- Ir(111), with a quarter layer of O in fcc hollows (2×2), surface O atom (bonded to Ir, and to C and Al of the adsorbate; 0.9 Å above the adsorbate-free surface's top heavy atom) beside reacted AlMe2Cl (split into CH3AlCl (on Ir and O) and CH3 (on O)), coverage 0.98 per nm²: r2SCAN+rVV10 (remark: other products may be lower) bond length d(O-Ir) 2.15 angstrom, interatomic distance of the O-C bond (substrate to adsorbate) 1.43 angstrom, interatomic distance of the O-Al bond (substrate to adsorbate) 1.78 angstrom
- interstitial H in amorphous In2O3, 180-atom sample no. 6: HSE06 (remark: a learned potential made the glass; the activation energy is too high, to judge by measurements) percolation barrier for migration, referenced to the deepest site, charge +1 1.41 eV
- wurtzite Al0.67Sc0.33N with Ga on 50% of the cation sites, stress-free, one quasi-random Ga24Sc16Al8N48 cell, uniform polarization reversal through the layered hexagonal structure: r2SCAN (remark: not checked against measurements) ferroelectric switching energy barrier 193.8 meV per formula unit, total energy change on polarization reversal with the dopant configuration frozen 0.7 meV per formula unit
- InGaZnO4 (amorphous, quench rate = 270 K/ps), O atom (neighbours Ga at 1.84 Å (which has 4 O), In at 2.07 Å (5 O), In at 2.17 Å (5 O)), pristine, quenched model 1: HSE06 ΔSCF on r2SCAN geometries (remark: not checked against measurements; a learned potential made the glass) O 1s binding energy relative to the average for oxygen in the defect-free film -0.08 eV
- polar Pca2₁ HfO2 containing Mg on 6.25% of cation sites together with compensating O-site vacancies on 3.12% of O sites, zero external stress, one Hf30Mg2O62 SQS supercell, one domain, index 1 for the long axis and 3 for the polar axis, pointing along P relative to fluorite: r2SCAN (remark: not checked against measurements) piezoelectric strain constant d33 -0.8 pm/V, piezoelectric strain constant d31 -2.2 pm/V, piezoelectric strain constant d32 -1.7 pm/V, piezoelectric strain constant d15 -1.1 pm/V, piezoelectric strain constant d24 7.4 pm/V, thin-film piezoelectric coefficient d33,f along c, substrate-clamped -1.90 pm/V
- cubic GaP, tungsten-for-gallium substitution (W_Ga), most stable geometry for each charge state: r2SCAN (remark: not checked against measurements) relaxation volume of the defect with charge 0 2.5 Å³, lower bound over defect orientations of the formation energy change per unit tensile biaxial strain in the (001) plane, defect charge 0 -25 meV/%, upper bound over defect orientations of the formation energy change per unit tensile biaxial strain in the (001) plane, defect charge 0 4 meV/%, strain derivative of the defect formation energy for uniaxial stress along [110] (tensile strain positive), charge state 0, minimum over defect orientations -12 meV/%, strain sensitivity of the defect formation energy under [110] uniaxial tensile stress, signed maximum over orientations (q = 0) 2 meV/%
- elementary step CH3C(N)NCH(CH)CH2* → CH3C(N)N* + CH2CHCH* on CoAl(110) with mixed Al/Co termination: optB88-vdW//rev-vdW-DF2 (remark: the same calculation in rev-vdW-DF2 missed its lab check) activation energy from the adsorbed reactant 0.59 eV
- TaCl5 adsorbed on the N termination of epsilon-TaN(10-11): rev-vdW-DF2 minimum adsorbate–surface Ta–N distance 1.95 angstrom, shortest bond from adsorbate Ta to surface Ta 3.17 angstrom, minimum adsorbate–surface Cl–Ta distance 2.53 angstrom, maximum Ta–Cl bond distance in the adsorbate 2.91 angstrom
- fluorinated (001)-oriented m-ZrO2 slab with 7.5 bridge-bonded F atoms per nm², surface O atom (bonded to 4 Zr; 2.5 Å below the surface's top heavy atom; one of 8 alike): HSE06 ΔSCF on r2SCAN+rVV10 geometries (remark: its lab check passed, but had no case like this) O 1s binding energy (referenced to the vacuum level, calibrated to one measured line) 536.59 eV, O 1s binding energy shift relative to the substrate peak 0.42 eV
- H loss from cyclo[CH2CH2CH2CH2CH2CH]* to the surface, giving cyclo[CH2CH2CH2CH2CHCH]* + H*, on Rh(111): RPBE//rev-vdW-DF2 (remark: not checked against measurements) reaction energy for separately adsorbed reactants and products -0.21 eV
- isolated Be⁰–Fe⁰ atom pair, lowest state found, V(r)/(Z_1Z_2e²/4πε_0r): scalar-relativistic r2SCAN (remark: not checked against measurements) screening function at r = 0.35 Å 0.144, screening function at r = 0.4 Å 0.117, screening function at r = 0.45 Å 0.0963, screening function at r = 0.5 Å 0.0801, screening function at r = 0.6 Å 0.0547, screening function at r = 0.7 Å 0.0362
- CH2NH_ads → CH2N_ads + H_ads on silicon-terminated tetragonal WSi2(112): optB88-vdW//rev-vdW-DF2 (remark: the same calculation in rev-vdW-DF2 missed its lab check) activation energy from the adsorbed reactant 1.21 eV, saddle-point energy with respect to the gaseous reactant -0.62 eV
- 2H-AlN, carbon-for-aluminum substitution (C_Al), charge state 0, 1 unpaired spin, C displaced from the lattice site, defect density 1e20 cm⁻³, RTA at 300 K: HSE06 (partly with r2SCAN force constants) + T-matrix and Boltzmann transport (remark: the same calculation in r2SCAN missed its lab check; leaves out scattering by the defect's spin or reorientation) frequency at which the cumulative κL reaches 50% of its total 3.6 THz, phonon mean-free-path threshold below which 50% of heat conduction occurs 540 nm
- antipolar orthorhombic Hf0.5Zr0.5O2 (Pbca) with 6.25% of the cations replaced by V and 3.12% of the anions by N, no applied stress, one SQS realization with cell contents Hf15Zr15V2O62N2: r2SCAN+rVV10 (remark: not checked against measurements) energy referenced to the polar Pca21 structure -7.4 meV per formula unit
- methylated a-SiO2 (SiOCH model) with 2.8 Si-CH3 and 1.4 OH per nm², reaction O-H* + Hf(MeCp)2Me(OMe) → O-Hf(MeCp)2Me* + MeOH (Hf(MeCp)2Me(OMe) = methoxo(methyl)bis(methylcyclopentadienyl)hafnium), lateral cell area: 1.45 nm²: optB88-vdW//r2SCAN+rVV10 (remark: not checked against measurements; one patch of a glass that a learned potential made; the slab may have a lower form) reaction energy to the adsorbed products, relative to the separated reactants -0.97 eV, reaction energy from the separated reactants to the separated products -0.70 eV, overall reaction energy, separated reactants to separated products (annealed surface) -1.03 eV, desorption energy of the gaseous by-product 0.27 eV
- HfF4(100) with one added HfF4 unit, reaction Hf* + F* + Hacac(g) → Hf(acac)* + HF(g) at the added Hf atom (originally bonded to 6 F), 1.52 nm² cell: rev-vdW-DF2//r2SCAN+rVV10 (remark: not checked against measurements) ligand-uptake reaction energy -0.96 eV